[r2SCAN meta-GGA] diamond cubic Si [Fd-3m], Cd on Si's site, net spin 1 μB at charge -1 and 0 μB at charge -2 (remark: the carrier changes its orbital on the way; such barriers missed their lab check, and real ones can be far lower): classical e⁻ capture barrier (CCD curve crossing, q_initial = -1) = 0.01 eV, Marcus electron-capture barrier, q = -1 = 0.02 eV, ΔEb for h⁺ capture (Marcus), initial charge state -2 = 1.16 eV
[PBEsol on r2SCAN geometries] amorphous Ni50Zr50 with one added Hf atom, relaxed from the largest voids, mean over sites (remark: not checked against measurements; a learned potential made the glass; other atoms move most in some hops): solution energy at the saddle point of the lowest-barrier hop, relative to bulk Hf = 1.44 eV